First-principles data

- Zr₅Sb₃N (P6₃/mcm): r²SCAN bulk resistivity at room temperature 136.4 μΩ cm
- Ni₄La₂LiGe₃ (P-4m2): r²SCAN bulk resistivity at room temperature 65.4 μΩ cm
- PdSm₂P₂ (P6₃/mmc): r²SCAN bulk resistivity at room temperature 58.6 μΩ cm
- Cs2Th3Te6 (C2/m): GGA-PBEsol bulk resistivity at room temperature 258.1 μΩ cm